DFT (PBEsol) gives the (010) facet of aluminum niobium oxide AlNbO4 (No. 15) (5.0 Å film) a theoretical bandgap of 3.2 eV.
BEEF-vdW gives Pt substituting for Fe (14-fold site) in Fe4Al3B2 (P4/mmm) (1 in 16) (remark: doubtful: it includes the strain energy of another functional's geometry) a substitutional energy of 0.0 eV.